Simulation summary

* AlSb (aluminum antimonide), bismuth at the aluminum position, site fraction 1/27: HSE06 a 6.200 angstrom, ⟨d⟩ from the doped site to its 4 NNs 2.972 angstrom, ΔV_atom/V_atom 1.475 %
* In2Ga3Al2Sb7 (Imm2), neutral aluminum self-interstitial, cell size N_atoms = 28: mTASK (remark: doubtful) M_tot per cell 0.096 μ_B, largest local spin magnetic moment μ_spin 0.015 μ_B
* In5N2As2Sb (Cm), (010) face, 6.0 Å thick: PBEsol conduction band minimum below the vacuum level 4.30 eV
* PbCO2Cl (C2/m), tellurium at the chlorine position, site fraction 1/8: GW (G0W0 from HSE06) (remark: doubtful) theoretical maximum gap around the Fermi energy 2.163 eV
* VMo2CrN4 (P3m1), (11-20) face, 4.2 Å thick: MACE-MPA-0 (machine-learned potential) surface energy σ 1.93 J m⁻²
* HgZn4STe4 (R3m), (11-20) face, 8.5 Å thick: HISS+SOC theoretical lowest direct bandgap 2.373 eV
* Mg2HgSe3 (Cc), (010) face, 19.1 Å thick: rev-vdW-DF2 conduction band minimum below the vacuum level 4.69 eV
* TiMoC2 (R-3m), (10-10) surface, 5.3 Å film: PET-OMat-S (machine-learned potential) surface energy σ 2.95 J m⁻²
* GaSn2Bi (I-42d): BEEF-vdW V/N 36.4 Å³/atom
* Al3B3As4Sb2 (P3m1), zinc at the aluminum position (site 3 of 3), with 16.7% zinc: vdW-DF2 (remark: doubtful) M_tot per cell 0.157 μ_B, largest local spin magnetic moment μ_spin 0.028 μ_B
* VPt4Pd2 (C2/m), (110) face, 3.5 Å thick: r²SCAN theoretical band gap Eg 0.00 eV
* Au3CuIn2Sn6 (P-3m1), (10-10) surface, 3.8 Å film: r²SCAN WF 4.35 eV
* Al6C3N2 (R-3m), indium at the aluminum position (next to 1 C and 3 N), site fraction 1/18: r²SCAN a 3.277 angstrom, cell length c 40.65 angstrom, ⟨d⟩ from the doped site to its 4 NNs 2.202 angstrom, ΔV_atom/V_atom 2.262 %
* Zn2Ge2PAs3 (C2), In substituting for Ge, 1 in 8: r²SCAN a 12.53 angstrom, b lattice parameter 5.624 angstrom, cell length c 5.607 angstrom, ⟨d⟩ from the doped site to its 4 NNs 2.574 angstrom, ΔV_atom/V_atom 1.353 %
* Ti6Al2N (Fm-3m), neutral aluminum vacancy defect, 36-atom supercell, referenced to the pure elements: PBEsol formation energy E_f 3.81 eV
* HfTi4C5 (I4/m): r²SCAN ΔEf -1.03 eV/atom
* Hg8N4ICl3 (P-3m1): r²SCAN ΔEf 0.08 eV/atom
* InGaSe2 (Pmm2), sheet, 2 layers: HSE06+D3 theoretical band gap Eg 2.06 eV
* AuCuIn4 (P4/mmm): r²SCAN a 4.532 angstrom, cell length c 6.507 angstrom
* Ba2TiTaO6 (Fm-3m), neutral barium vacancy defect, 40-atom supercell, referenced to the pure elements: HSE06 (remark: doubtful: it includes the strain energy of another functional's geometry) formation energy E_f 2.70 eV
* FePtPd2Ni12 (Pmm2): r²SCAN mean density of states in a window of roughly ±0.4 eV centred on EF 1.150 states/eV per atom, DOS spin polarization near EF -74.62 %, largest local spin magnetic moment μ_spin 3.232 μ_B
* NpIr2Si2 (P4/nmm), neutral iridium-on-neptunium antisite defect, cell size N_atoms = 40: PBEsol (remark: not the ground state) average outward displacement of the defect's nearest neighbors -0.044 angstrom, largest atomic shift in the host crystal 0.195 angstrom
* SrSn2Se3 (P-3m1): r²SCAN (remark: doubtful: it includes the strain energy of another functional's geometry) ΔEf -1.01 eV/atom
* MgHgS2 (Pna2_1): PBEsol harmonic average of the effective mass of holes over crystal directions 0.513 m₀, G_VRH 16.39 GPa, aggregate Young's modulus Y (VRH) 44.95 GPa, Hill-averaged Poisson ratio 0.372, longitudinal sound speed in the polycrystalline material 3.995 km/s